Simulation summary

crystal & space group & case & theory & remark & result \\
\hline
intermediate along the hydrolytic pathway breaking the Si-Ge bond of SiH$_{2}$(GeH$_{3}$)-GeH$_{3}$ (cluster model for SiGe) by water in aqueous medium & - & 2 further explicit waters, in pure water, direct path with no adduct; at this point: with the bond broken and a new group on the center & ωB97M-V/SMD//B3LYP-D4 & - & partial charge on the central Si from IAO population analysis 0.87 e; IAO charge q(Ge) of the leaving atom -0.34 e; Si–O Wiberg index for the newly created bond 0.71 \\
Ga-Zn-O in the amorphous phase (Ga:Zn at. ratio 1:2) & - & O atom (bonded to 4 Zn; 3.39 Å from the defect) at an O vacancy holding one H (charge -1; as H on metal; the missing O was bonded to 4 Zn; nearest metals Zn at 1.7 Å, Zn at 2.0 Å, Zn at 2.3 Å, Zn at 2.7 Å and Zn at 3.3 Å) & LAK on r²SCAN geometries & such values missed their lab check; a learned potential made the glass; it may ionize in a larger cell; metals trap two of the electrons, and in HSE06 such forms are almost never as stable as charge +1; includes a lasting rearrangement of the glass & oxygen-17 quadrupolar coupling C_Q -2.44 MHz \\
orthorhombic Mo$_{2}$C & Pbcn & Ge$_\text{C}$ & r²SCAN & - & QTAIM atomic charge q(Ge) -0.76 e; local magnetic moment on Ge 0 μB; V$_{rel}$ 14.7 Å^3; shortest germanium-molybdenum distance 2.35 Å; shortest germanium-carbon distance 3.05 Å \\
SrF2(111) & - & reaction Sr(HCOO)2* → Sr vacancy + Sr(HCOO)2(g) at a top Sr atom (originally bonded to 7 F), 1.29 nm² cell & ωB97M-V//r²SCAN+rVV10 & not checked against measurements & E$_{des}$(etch product) 5.73 eV \\
interstitial Cl in amorphous In-Ga oxide (In:Ga = 1:5) & - & at a site where it rests at charge -1 as a chloride ion, with Cl bonded to In at 2.52 Å, Ga at 2.66 Å, Fermi level at the conduction band minimum, against ½Cl2 & HISS & a learned potential made the glass; not checked against measurements; one site in one model; includes a lasting rearrangement of the glass & E$_{form}$, charge state -1 -1.83 eV \\
diffusion of the pair of substitutional W and a vacancy on Si sites along the (011) twin boundary in MnP-type NiSi & - & - & RPBE & not checked against measurements; a path might leave an antisite behind & migration energy along [100] 1.60 eV; migration energy along [01$\bar{1}$] 1.60 eV; lowest activation energy for migration along the boundary minus that in the bulk 0.44 eV; migration barrier in the easiest direction minus the bulk's, plus the segregation energy -0.15 eV \\
Mg-doped GaSb (F-43m, 2.7×10²⁰ cm⁻³, 1.56% of Ga sites substituted) & - & periodic doping, neutral charge state, lattice vectors held at pristine r2SCAN+rVV10 values, SOC off & r²SCAN & not checked against measurements & penetration of the Fermi level into the valence band of the impurity-free host with as many holes in a uniform negative background 0.163 eV \\
reaction MoOF4 + (CH3)2NNH2 → MoO(CH3N(CH3)NH)F3 + HF in the gas phase & - & - & CCSD(T)//ωB97X-D3(BJ) & the same calculation in ωB97M-V missed its lab check on activation energies; its basis overbinds saddles with such heavy atoms, so the barrier is probably too low & enthalpy barrier at 298 K with respect to the free reactants on the singlet potential energy surface -44.7 kJ/mol \\